## diamond cubic Si in Fd-3m, Pd on Si's site next to interstitial H, charge 0, spin 1/2, about C1 symmetry, nucleus: Si with 3 Si at 2.33 to 2.37 Å, 1 Pd at 2.41 Å and 1 H at 2.57 Å, with the most spin
hybrid DFT (HSE06) results
local spin population from Voronoi analysis: 0.243 electrons
s-projected spin magnetization within the atom's PAW sphere: 0.018 electrons
atomic p spin population ρ_p (PAW sphere): 0.094 electrons